Calculated properties

* CsNaPbO₃(110) (C2/c): r²SCAN+rVV10 surface energy 0.5 J/m2
* FeAl₆(111) (Cmcm), nonmagnetic calculation: r²SCAN surface energy 1.2 J/m2